DFT results

With TASK, we obtain for interstitial oxygen near the interface between amorphous ZrO2 and the underlying amorphous Al2O3 (in a-Al2O3 0.2 Å from interface 2, nearest neighbours 1 Al + 1 O + 2 Zr when q = 0, 2 Al + 1 Zr when q = -2) (remark: one site in one model; the defect moves or rebonds away from this site; not converged with the cell's size; its depth differs with its charge; the same calculation in HSE06 missed its lab check) an ε(0/-2) − E_VBM, a-ZrO2 of 1.30 eV.
With DFT-r2SCAN, we obtain for near-interfacial V_O in an amorphous ZrO2/SiO2 bilayer, both layers amorphous (at a depth of 1.3 Å in amorphous ZrO2 from interface 2, 3-fold coordinated by Zr) (remark: one site in one model; a metastable level in HSE06; the defect moves or rebonds away from this site; a nearby site is lower; a lower state of another sort isn't counted; a lower structure may be missing; the same calculation in HSE06 missed its lab check) an ε(+2/+1) − E_VBM, a-ZrO2 of 2.92 eV.